Calculated properties

The etch step (*Si)2(*SiCl)Si• + XeF2(g) → (*Si)2(*SiCl)SiF + XeF(g) (the dangling bond taking F from XeF2) on Si(100)-(2×1), with one Cl on each dimer atom (1.18 nm² cell) was studied in rev-vdW-DF2//r²SCAN+rVV10 (remark: not checked against measurements), where its energy of the separated products relative to the separated reactants equals -2.91 eV, its reaction energy from separated reactants to adsorbed products equals -3.09 eV and its desorption energy E_des of the volatile product equals 0.18 eV. Within rev-vdW-DF2, CCHCCHO* → CCHCCO* + H* on Ru(10-15) (remark: not checked against measurements) is found to have an energy of reaction with all species adsorbed separately of 0.12 eV. Within rev-vdW-DF2, AlHCl2* → AlHCl* + Cl* on Cu(111) (remark: this method puts whole depositions too far uphill) is found to have an energy of reaction with all species adsorbed separately of 0.29 eV. decomposition of adsorbed Co(CO)2 to adsorbed Co(CO) and adsorbed CO on Co/Si-terminated CoSi2(110) was studied in r²SCAN+rVV10//rev-vdW-DF2 (remark: this method puts whole depositions too far uphill), where its energy of reaction with all species adsorbed separately equals -1.51 eV. IrCl(CO)3* + AlH2* → Ir(CO)3* + AlH2Cl* on Ir(111) was studied in optB88-vdW//rev-vdW-DF2 (remark: this method puts whole depositions too far uphill; a bond is so stretched that an adsorbate may be little more than its pieces), where its energy of reaction with all species adsorbed separately equals -1.23 eV. Within r²SCAN+rVV10//rev-vdW-DF2, HfI2* + H* → HfI* + HI* on the Si-terminated HfSi(210) surface (b < c < a) (remark: this method puts whole depositions too far uphill) is found to have an energy of reaction with all species adsorbed separately of 2.55 eV. *Mo(NH2)Cl4 + *H → *Mo(NH2)Cl3 + *HCl over Mo/N-terminated β-phase Mo2N(001) was studied in rev-vdW-DF2 (remark: this method puts whole depositions too far uphill), where its energy of reaction with all species adsorbed separately equals 1.29 eV. the surface step CH2CH(C)O* + O* → CHCH(C)O* + OH* on the (211) face of rhodium was studied in rev-vdW-DF2 (remark: not checked against measurements), where its energy of reaction with all species adsorbed separately equals 0.10 eV.